Formula, Space group, Case, Method, Remark, Result
CaF2, Fm-3m, interstitial Ni, hybrid DFT (HSE06), a lower state may be missing; less sure for a partly filled d or f shell; the host's gap may be too narrow; the guest may have taken a host atom's site; this method missed its lab check, acceptor ionization energy (−1/0) 8.17 eV; acceptor level (−1/0) below Ec 1.27 eV; double acceptor level (−2/−1) above Ev 8.66 eV; double acceptor level (−2/−1) below Ec 0.79 eV
isolated Mo⁰–Os⁰ atom pair, -, "lowest-energy state found, separate α and β spatial orbitals", scalar-relativistic ωB97M-V, unlike r2SCAN's, twice the total spin projection (2S_z) at 0.6 Å 2; twice the total spin projection (2S_z) at 1.2 Å 2
gaseous NEtMe, -, name: ethylmethylaminyl radical, ωB97X-D3(BJ), -, energy of zero-point vibrations 2.901 eV
fivefold-coordinated site on ScF3(100), -, "reaction Sc* + 3 F* + Zn(C2H5)2(g) → Sc vacancy + ScF2(C2H5)(g) + ZnF(C2H5)(g) at a top Sc atom (originally bonded to 5 F), surface area of 1.62 nm² per cell", ωB97M-V//r²SCAN+rVV10, r2SCAN+rVV10 missed its lab check on which materials etch; the vacancy's form may be peculiar to r2SCAN+rVV10, overall reaction energy per atom removed 6.75 eV
gaseous [Ti(SH)4]2, -, -, PBE0-D3(BJ), -, "smallest Ti-S interatomic distance, central atom to ligand 2.285 Å; longest Ti–S coordination distance at the Ti center 2.865 Å; central Ti atomic charge from intrinsic atomic orbitals 1.00 e; Bader charge of the central Ti atom 1.88 e; interatomic distance between the two central atoms 3.263 Å"
Ru(10-15) with an adlayer of O atoms, -, in-plane cell area 1.35 nm², rev-vdW-DF2, the surface itself rearranges; lies above a mixture of thinner and denser layers in rev-vdW-DF2, "average formation energy per adsorbate at a coverage of 20.7 nm⁻², relative to gas-phase O2 -1.79 eV"
Si, -, "silver on a lattice site neighboring a hydrogen interstitial defect, μ_tot(q = 0) = 2 μB, μ_tot(q = -1) = 1 μB", DD-r²SCAN, the spin is unsure, acceptor ionization energy (−1/0) 0.75 eV; acceptor level (−1/0) below Ec 0.40 eV
SiI3N(CH3)2* on Si-terminated NbSi2(10-12), -, -, rev-vdW-DF2, this method missed its lab check on binding energies, harmonic Gibbs free energy of adsorption at 10 Pa and 200 °C 0.43 eV; harmonic Gibbs free energy of adsorption at 10 Pa and 300 °C 0.74 eV; harmonic Gibbs free energy of adsorption at 10 Pa and 400 °C 1.04 eV